Simulation summary

[r²SCAN] amorphous InGaZnO4 cooled from the melt at 270 K/ps, Ga atom (bonded to 4 O; 3.82 Å from the defect) at interstitial H (charge +1; as a hydroxyl; nearest metals Zn at 2.5 Å, Zn at 2.5 Å, In at 2.7 Å, Ga at 3.0 Å and Ga at 3.0 Å) (remark: not checked against measurements; a learned potential made the glass; without the cell's charged background, about 0.2 eV higher per unit of positive charge; with the core hole its sign may differ): initial-state gallium 1s core-electron binding energy minus its mean value in the film without defects = 0.03 eV, initial-state contribution to the Ga 1s binding energy shift, referenced to the same atom with no defect present = 0.06 eV